* PtNiGeSi (Pm, no. 6), +2% equibiaxial strain in (010): RPBE density of states within about 0.2 eV of the Fermi level 0.382 states/eV per atom
* Sn2GeSi (Pmm2, no. 25), +1.5% (100) biaxial strain, out-of-plane dimension fixed: rSCAN density of states within about 0.2 eV of the Fermi level 0.045 states/eV per atom
* HfTi3N4 (Pm-3m, no. 221): DFT-PBEsol density of states within about 0.2 eV of the Fermi level 0.409 states/eV per atom
* CuO (P42/mmc): WC density of states within about 0.2 eV of the Fermi level 0.562 states/eV per atom, mean Fermi velocity 2.939 10⁵ m/s